reaction Zr(cyclo[CCHCHCHCH])(N(CH3)2)3* → Zr(N(CH3)2)3* + cyclo[CCHCHCHCH]* on Si-terminated ZrSi2(021) (axes c < a < b) by rev-vdW-DF2 → Zr-C bond length in the transition state (breaking bond) 3.37 Å, magnitude of the TS imaginary frequency with the slab atoms held fixed 75 cm^-1, q_ads(TS), net Bader charge -1.49 e, ΔE_ZPE‡ for the forward reaction -0.11 eV